Computed values

## tin at a coherent Σ3 (111)[1$\bar{1}$0] twin boundary in face-centered cubic rhodium, GB solute coverage = 1.33 atoms nm⁻²
RPBE results
remark: the same calculation in r2SCAN missed its lab check; the solute's site lies off the boundary plane
most negative segregation energy among the sites, from the most stable site in bulk Rh (negative = attractive): -0.03 eV